First-principles data

Q: What does r2SCAN give for Cu₂GaBSe₄ in I-4, no. 82?
A: The r2SCAN electronic dielectric constant is 9.01.

Q: What does r2SCAN give for Cu6TaNbTe8 in P-4m2?
A: The r2SCAN electronic dielectric constant is 8.71.